## Si(111) with one H on every top Si atom after H→F exchange of 5.2 per nm², removal of one surface atom as SiF4(g), surface area of 1.15 nm² per cell
RPBE//r2SCAN+rVV10 results
remark: not checked against measurements; an upper bound
energy of removal at the most favourable site found, using surface ligands where any are needed: 4.25 eV

## hydroxylated wurtzite ZnO(0001) with 5.6 bridging OH per nm², after adsorbing 5.5 HCl per nm², removal of one surface atom as ZnCl2(g), surface area of 1.08 nm² per cell
HSE06//r2SCAN+rVV10 results
remark: not checked against measurements; a rebuilt layer, which a real surface needn't reach; an upper bound; the polar slab has an unscreened field
energy of removal at the most favourable site found, using surface ligands where any are needed: 2.83 eV

## O-covered Al(100) at a coverage of 12.6 O atoms/nm², starting from the clean surface, removal of one surface atom as Al(g), surface area of 1.27 nm² per cell
RPBE//r2SCAN+rVV10 results
remark: not checked against measurements; a rebuilt layer, which a real surface needn't reach; an upper bound
energy of removal at the most favourable site found, using surface ligands where any are needed: 5.10 eV

## initially bare amorphous InGaZnO4, after adsorbing 1.7 HCl per nm², removal of one surface atom as ZnCl2(g), 1.16 nm² cell
RPBE//r2SCAN+rVV10 results
remark: not checked against measurements; a rebuilt layer, which a real surface needn't reach; an upper bound; one patch of a glass that a learned potential made
energy of removal at the most favourable site found, using surface ligands where any are needed: 1.90 eV

## H-covered Cu(111) at a coverage of 6.1 H atoms/nm², starting from the clean surface, removal of one surface atom as CuH(g), surface area of 0.66 nm² per cell
rev-vdW-DF2//r2SCAN+rVV10 results
remark: not checked against measurements; an upper bound
energy of removal at the most favourable site found, using surface ligands where any are needed: 3.80 eV

## Si0.5Ge0.5(100)-(2×1) with one H per dimer atom, after taking up 4.9 HCl per nm², removal of one surface atom as GeH2(g), surface area of 1.23 nm² per cell
HSE06//r2SCAN+rVV10 results
remark: not checked against measurements; a rebuilt layer, which a real surface needn't reach; an upper bound; one random arrangement of the alloy
energy of removal at the most favourable site found, using surface ligands where any are needed: 3.42 eV

## HBr/Ge(100) at a coverage of 4.7 HBr per nm², starting from the clean p(2×2) buckled-dimer surface, removal of one surface atom as GeBr4(g), surface area of 1.28 nm² per cell
r2SCAN+rVV10 results
remark: not checked against measurements; a rebuilt layer, which a real surface needn't reach; an upper bound
energy of removal at the most favourable site found, using surface ligands where any are needed: 4.07 eV

## hydroxylated monoclinic HfO2(001), with 7.6 bridging OH per nm², after adsorbing 1.9 HCl per nm², removal of one surface atom as H2O(g), 1.05 nm² cell
HSE06//r2SCAN+rVV10 results
remark: not checked against measurements; an upper bound
energy of removal at the most favourable site found, using surface ligands where any are needed: 1.47 eV

## hydroxylated m-ZrO2 (-111) surface, bridging OH density 4.5 nm⁻², following replacement of 4.5 OH nm⁻² by Cl, removal of one surface atom as ZrCl4(g), surface area of 1.33 nm² per cell
RPBE//r2SCAN+rVV10 results
remark: not checked against measurements; an upper bound
energy of removal at the most favourable site found, using surface ligands where any are needed: 4.18 eV

## initially unpassivated NiAl(110) with fluorine adsorbed to an areal density of 13.0 atoms/nm², removal of one surface atom as AlF3(g), surface area of 0.92 nm² per cell
r2SCAN+rVV10 results
remark: not checked against measurements; a rebuilt layer, which a real surface needn't reach; an upper bound
energy of removal at the most favourable site found, using surface ligands where any are needed: 3.67 eV

## hydroxyl-terminated MgO(111) slab (13.1 bridging OH/nm²) that has adsorbed 4.4 HF/nm², removal of one surface atom as MgF2(g), surface area of 0.92 nm² per cell
rev-vdW-DF2//r2SCAN+rVV10 results
remark: not checked against measurements; a rebuilt layer, which a real surface needn't reach; an upper bound
energy of removal at the most favourable site found, using surface ligands where any are needed: 6.98 eV

## (0001) surface of α-Al2O3 with 7.3 HBr per nm² adsorbed on the clean surface, removal of one surface atom as AlBr3(g), surface area of 1.37 nm² per cell
HSE06//r2SCAN+rVV10 results
remark: not checked against measurements; a rebuilt layer, which a real surface needn't reach; an upper bound
energy of removal at the most favourable site found, using surface ligands where any are needed: 0.32 eV